When tetragonal CdNiSn2N4 [I-4, tetragonal] (1:1 superlattice) is calculated with r2SCAN, the average volume per atom is 14.4 Å^3/atom.
When tetragonal La2Lu2Si2O [I4/mmm, tetragonal] is calculated with SevenNet-l3i5 (machine-learned potential), the average volume per atom is 23.0 Å^3/atom.